Computed values

When SnMoTe4 (No. 187) is calculated with DFT (LDA), the mean density of states in a window of roughly ±0.2 eV centred on EF is 0.374 states/eV per atom.

When InScO3 (R3c) is calculated with DFT-PBEsol, the electron effective mass is 0.39 m_e.

When LaAg4In (No. 65) is calculated with DFT-HSE06 (remark: without LO-TO splitting), the highest optical phonon frequency at Γ is 190 cm^-1.

We ran DFT-PBEsol on Au5Al (No. 65) (remark: without LO-TO splitting) and found that its highest optical phonon frequency at Γ is 197 cm^-1.

We ran DFT (LDA) on Ca3Mg3N4 (No. 5) (remark: doubtful) and found that its harmonic average of the effective mass of holes over crystal directions is 0.645 m_e.

We ran DFT-HSE06 on BaNiGa (No. 194) (remark: doubtful: it includes the strain energy of another functional's geometry) and found that its ΔHf is -0.20 eV per atom.

When CaMgGa2Al (No. 22) is calculated with DFT-PBEsol, the computed electronic band gap is 0.00 eV.

When Y2InGaSe (No. 8) is calculated with r²SCAN+SOC, the mean density of states in a window of roughly ±0.4 eV centred on EF is 0.206 states/eV per atom and the energy of mixing ΔE_mix (reference states: Y2Ga2Se and Y2In2Se, both in space group R-3m) is 12.71 meV per atom.

We ran PET-OMat-S (machine-learned potential) on SnPb4S2Se3 (No. 44) and found that its ΔHf is -0.53 eV per atom.

We ran DFT-PBEsol on Al3C (No. 166) and found that its ρ0λ within the basal plane is 10.39 10⁻¹⁶ Ω m² and its ρ0λ along c is 14.08 10⁻¹⁶ Ω m².

We ran DFT-PBEsol on Zr2ZnAgIn2 (No. 187) and found that its atomic volume is 19.5 A^3/atom.

We ran DFT-r2SCAN on PdCu2 (C2/m) and found that its atomic volume is 12.7 A^3/atom.

We ran DD-r²SCANH on InGa2Al3As6 (No. 156) ((0001) plane strained biaxially by +3%) and found that its computed electronic band gap is 1.12 eV.

We ran DFT-PBEsol on Cu10SnGe (No. 12) (under an applied pressure of 1.5 GPa) (remark: without LO-TO splitting) and found that its highest optical phonon frequency at Γ is 250 cm^-1.

We ran DFT (LDA) on Pb5HgSe6 (C2/m) (remark: doubtful: the gap is so narrow that the bands may be crossed or inverted) and found that its computed electronic band gap is 0.13 eV.

We ran DFT-PBEsol on LaRu2SiAs (No. 107) ((001) plane strained biaxially by -1%) and found that its softest optical mode frequency at q = 0 (negative if unstable) is 122.1 cm^-1.